Calculated properties

Cu₄InGa (F4̄3m, no. 216) by r2SCAN meta-GGA -> absorption of a small sphere in water (400 to 700 nm) 14 μm²/μm³, absorption of a small sphere in water (700 to 1350 nm) 2.2 μm²/μm³
La₂Ir₂Sn (Immm, no. 71) by r2SCAN meta-GGA -> absorption of a small sphere in water (400 to 700 nm) 13 μm²/μm³, absorption of a small sphere in water (700 to 1350 nm) 5.4 μm²/μm³
ZrNiZn₂ (F4̄3m, no. 216) by r2SCAN meta-GGA -> absorption of a small sphere in water (400 to 700 nm) 13 μm²/μm³, absorption of a small sphere in water (700 to 1350 nm) 4.3 μm²/μm³
NbSn₂ (P6₂22, no. 180) by r2SCAN meta-GGA -> absorption of a small sphere in water (400 to 700 nm) 9.4 μm²/μm³, absorption of a small sphere in water (700 to 1350 nm) 2.8 μm²/μm³
Hf₅MnRh₄ (P4/mmm, no. 123) by r2SCAN meta-GGA -> absorption of a small sphere in water (400 to 700 nm) 16 μm²/μm³, absorption of a small sphere in water (700 to 1350 nm) 6.8 μm²/μm³
LaZnAl₃ (I4̄m2, no. 119) by r2SCAN meta-GGA -> absorption of a small sphere in water (400 to 700 nm) 10 μm²/μm³, absorption of a small sphere in water (700 to 1350 nm) 4.2 μm²/μm³
SrAg₂Au (R3m, no. 160) by r2SCAN meta-GGA -> absorption of a small sphere in water (400 to 700 nm) 36 μm²/μm³, absorption of a small sphere in water (700 to 1350 nm) 5.2 μm²/μm³
Hf₃Ti₄As₄ (Immm, no. 71) by r2SCAN meta-GGA -> absorption of a small sphere in water (400 to 700 nm) 15 μm²/μm³, absorption of a small sphere in water (700 to 1350 nm) 4.7 μm²/μm³
La₆Pd₅Ag (Immm, no. 71) by r2SCAN meta-GGA -> absorption of a small sphere in water (400 to 700 nm) 19 μm²/μm³, absorption of a small sphere in water (700 to 1350 nm) 10 μm²/μm³
ZrRuPdGa (I4̄m2, no. 119) by r2SCAN meta-GGA -> absorption of a small sphere in water (400 to 700 nm) 11 μm²/μm³, absorption of a small sphere in water (700 to 1350 nm) 4.6 μm²/μm³
DyNi₄Au (F4̄3m, no. 216) by r2SCAN meta-GGA -> absorption of a small sphere in water (400 to 700 nm) 20 μm²/μm³, absorption of a small sphere in water (700 to 1350 nm) 3.6 μm²/μm³
TiNi₂Si₃ (I4/mmm, no. 139) by r2SCAN meta-GGA -> absorption of a small sphere in water (400 to 700 nm) 11 μm²/μm³, absorption of a small sphere in water (700 to 1350 nm) 4.1 μm²/μm³
NiPtZn₂ (I4/mmm, no. 139) by r2SCAN meta-GGA -> absorption of a small sphere in water (400 to 700 nm) 18 μm²/μm³, absorption of a small sphere in water (700 to 1350 nm) 5.2 μm²/μm³
SrRhC₂ (P4₁, no. 76) by r2SCAN meta-GGA -> absorption of a small sphere in water (400 to 700 nm) 16 μm²/μm³, absorption of a small sphere in water (700 to 1350 nm) 9.9 μm²/μm³
MgIn₆Ga₂ (Immm, no. 71) by r2SCAN meta-GGA -> absorption of a small sphere in water (400 to 700 nm) 5.3 μm²/μm³, absorption of a small sphere in water (700 to 1350 nm) 1.3 μm²/μm³
La₂Rh₄AuSn₃ (P4̄m2, no. 115) by r2SCAN meta-GGA -> absorption of a small sphere in water (400 to 700 nm) 19 μm²/μm³, absorption of a small sphere in water (700 to 1350 nm) 6.1 μm²/μm³
La₂Rh₂AsPO₂ (P4mm, no. 99) by r2SCAN meta-GGA -> absorption of a small sphere in water (400 to 700 nm) 12 μm²/μm³, absorption of a small sphere in water (700 to 1350 nm) 9.1 μm²/μm³
LaPtCu (P6₃/mmc, no. 194) by r2SCAN meta-GGA -> absorption of a small sphere in water (400 to 700 nm) 15 μm²/μm³, absorption of a small sphere in water (700 to 1350 nm) 7.6 μm²/μm³
Ca₂Ni₃PtSn₄ (P4̄m2, no. 115) by r2SCAN meta-GGA -> absorption of a small sphere in water (400 to 700 nm) 27 μm²/μm³, absorption of a small sphere in water (700 to 1350 nm) 5.7 μm²/μm³
Ag₃Au₁₂Sn (P4/mmm, no. 123) by r2SCAN meta-GGA -> absorption of a small sphere in water (400 to 700 nm) 27 μm²/μm³, absorption of a small sphere in water (700 to 1350 nm) 1.7 μm²/μm³
Y₂NiGe₃ (Pmm2, no. 25) by r2SCAN meta-GGA -> absorption of a small sphere in water (400 to 700 nm) 15 μm²/μm³, absorption of a small sphere in water (700 to 1350 nm) 4.9 μm²/μm³
Ta₃VC₂As₂ (P3m1, no. 156) by r2SCAN meta-GGA -> absorption of a small sphere in water (400 to 700 nm) 13 μm²/μm³, absorption of a small sphere in water (700 to 1350 nm) 5.0 μm²/μm³
Nb₂FeIn (P4/mmm, no. 123) by r2SCAN meta-GGA -> absorption of a small sphere in water (400 to 700 nm) 10 μm²/μm³, absorption of a small sphere in water (700 to 1350 nm) 4.0 μm²/μm³
Ta4RhPt3 (C2/m) by r2SCAN meta-GGA -> absorption of a small sphere in water (400 to 700 nm) 12 μm²/μm³, absorption of a small sphere in water (700 to 1350 nm) 5.2 μm²/μm³